r2SCAN run on Zn₅SeS₄ in P3m1 finished: static ε_r = 8.6
r2SCAN run on HgCdO2 in R-3m finished: static ε_r = 8.4
r2SCAN run on CaBe₂As₂ in P3̄m1, at 600 K finished: median MFP of heat-carrying phonons = 21 nm, κ-weighted median phonon speed = 3.0 km/s, median phonon scattering time for heat-carrying modes = 7.2 ps
r2SCAN run on Ba₂LaPaO₆ in P2₁/c, at 300 K finished: median MFP of heat-carrying phonons = 29 nm, κ-weighted median phonon speed = 2.3 km/s, median phonon scattering time for heat-carrying modes = 11 ps
r²SCAN+rVV10 run on Hg3CdTe4 in Pmn21, at 300 K finished: upper cut-off frequency enclosing 50% of the integrated spectral thermal conductivity κ(ω) for 100 nm grains = 33 1/cm, upper cut-off frequency enclosing 90% of the integrated spectral thermal conductivity κ(ω) for 100 nm grains = 77 1/cm
HSE06 + SOC run on Ba₆Y₂W₃O₁₈ in R3̄m, mobile electrons finished: S (900 K, doping 1e+18 cm⁻³) = -766 μV/K, S (900 K, doping 1e+19 cm⁻³) = -568 μV/K, S (900 K, doping 1e+20 cm⁻³) = -369 μV/K, S (900 K, doping 1e+21 cm⁻³) = -164 μV/K
r2SCAN run on hexagonal Ta₂N in P3̄1m finished: resistivity temperature coefficient α at 300 K = 0.37 % per K, ρ(77 K) = 4.9 μΩ·cm, electrical resistivity ρ at 300 K of a 8 nm wire oriented along the most favourable of the three axes = 28 μΩ·cm, electronic mean free path λ at T = 300 K weighted by contribution to the current = 6.1 nm, Drude relaxation time at 300 K = 10 fs, κ_el at 300 K from the Wiedemann–Franz relation = 25 W/(m·K)
r2SCAN run on wurtz-kesterite Li₂ZnGeSe₄, at 300 K finished: median MFP of heat-carrying phonons = 90 nm, κ-weighted median phonon speed = 1.9 km/s, median phonon scattering time for heat-carrying modes = 43 ps
r2SCAN run on fluoborite (Mg₃(BO₃)F₃), at 600 K finished: a-axis phonon thermal conductivity κ_ph = 4.3 W/(m·K), lattice thermal conductivity κ_l in the b direction = 4.3 W/(m·K), c-axis phonon thermal conductivity k_ph = 10 W/(m·K)
HSE06 run on KDy(CO₃)₂ in C2/c finished: electronic contribution to the dielectric constant = 2.60, refraction index = 1.61, birefringence magnitude = 0.119, electronic zero-frequency reflectivity R(0) = 0.055, electronic part of the polarisability (α_el) = 10.8 Å³ per formula unit
r2SCAN run on Ba₅(AsO₄)₃Cl in P6₃/m finished: u_rms,∥c(Cl, 298 K) = 0.128 Å, root mean square atomic displacement (Cl, ⊥ c, 298 K) = 0.116 Å
r²SCAN + SOC run on MgZnSi₂As₄ in I4̄, mobile electrons finished: S (300 K, doping 1e+18 cm⁻³) = -403 μV/K, S (300 K, doping 1e+19 cm⁻³) = -222 μV/K, S (300 K, doping 1e+20 cm⁻³) = -113 μV/K, S (300 K, doping 1e+21 cm⁻³) = -40 μV/K
HSE06 + SOC run on chalcopyrite MgSiP2 in I-42d, holes finished: peak thermoelectric power factor per relaxation time at 300 K = 29 ×10¹⁰ W/(m K² s), peak thermoelectric power factor per relaxation time at 600 K = 55 ×10¹⁰ W/(m K² s), peak thermoelectric power factor per relaxation time at 900 K = 67 ×10¹⁰ W/(m K² s)
r²SCAN+rVV10 run on PbSnTe2 in P4/mmm (remark: has imaginary modes) finished: largest imaginary phonon frequency = -41 1/cm
r2SCAN run on Gd2Si2O7 in P-1 finished: average self-force constant of Gd = 215 N/m, average self-force constant of Si = 727 N/m, average self-force constant of O = 294 N/m
HSE06 + SOC run on Ti₂Ru₃As₂ in R3m finished: intrinsic a-axis conductivity normalised by the relaxation time τ at 600 K = 0.0012 ×10¹⁸ per Ω m s, intrinsic a-axis conductivity normalised by the relaxation time τ at 900 K = 0.043 ×10¹⁸ per Ω m s, ratio of c-axis electrical conductivity to relaxation time at 600 K without doping = 0.0011 ×10¹⁸ per Ω m s, ratio of c-axis electrical conductivity to relaxation time at 900 K without doping = 0.040 ×10¹⁸ per Ω m s
r²SCAN+rVV10 and r²SCAN run on defect chalcopyrite HgIn₂Te₄ finished: main Raman peak position = 99 1/cm, % of total integrated Raman intensity in the dominant peak = 63, Raman efficiency (strongest line) = 24000 ×10⁻⁹ per cm per sr, differential Raman cross section per unit volume summed over all lines = 38000 ×10⁻⁹ per cm per sr, average high-frequency dielectric constant ε_∞ = 9.71 [observed: HgIn2Te4 (defect stannite, I-42m): electronic permittivity 8.53 (single crystal, along c, 300 K, infrared reflectivity)]
r²SCAN+rVV10 run on BaLaCuSe₃ in Pnma finished: average self-force constant of Ba = 65 N/m, average self-force constant of La = 123 N/m, average self-force constant of Cu = 48 N/m, average self-force constant of Se = 92 N/m
r2SCAN run on TbBS₃ in Pna2₁ finished: formation energy from the elements = -1.44 eV per atom
r2SCAN run on Ir₃Si₄ in Pnma, at 300 K (remark: metallic, and in good metals electrons carry most of the heat; the lattice part leaves out scattering by electrons, so may be too high) finished: a-axis phonon thermal conductivity κ_ph = 7.7 W/(m·K), lattice thermal conductivity κ_l in the b direction = 9.6 W/(m·K), c-axis phonon thermal conductivity k_ph = 8.3 W/(m·K)
r²SCAN+rVV10 run on Bi₃SeS₃ in P2₁/m finished: nearest-neighbour bond length d(Bi–S) = 2.66 Å, nearest-neighbour bond length d(Bi–Se) = 3.02 Å
r²SCAN + SOC run on Sr₂AlSbO₆ in Fm3̄m, p-type transport finished: S (900 K, doping 1e+18 cm⁻³) = 831 μV/K, S (900 K, doping 1e+19 cm⁻³) = 633 μV/K, S (900 K, doping 1e+20 cm⁻³) = 434 μV/K, S (900 K, doping 1e+21 cm⁻³) = 238 μV/K
r2SCAN run on CuCoSnS4 in Imma, at 600 K finished: size of cubic forces relative to harmonic forces in per cent for classical thermal motion = 22, percent of heat-carrying phonon scattering due to four-phonon processes = 12, wave-like tunneling share of κ_L in percent = 7
r2SCAN run on Ba₅O(PO₄)₃ in P6₃/m (remark: without LO-TO splitting) finished: maximum zone-center phonon frequency (no LO-TO splitting) = 1071 1/cm